Computed values

Q: What does LDA on r²SCAN+rVV10 geometries give for a freestanding HfO₂ membrane with (101) faces and 6 cation layers, derived from the tetragonal P42/nmc polymorph (indexed on a 3.6 × 3.6 × 5.2 Å cell, 1×2 cell, bare, doped with 1 Si for Hf per 89 Å² cell, dopants in the second cation layer) (remark: the same calculation in r2SCAN+rVV10 missed its lab check)?
A: The ΔE_seg of Si from the film centre (favourable if < 0) is -0.259 eV per Si.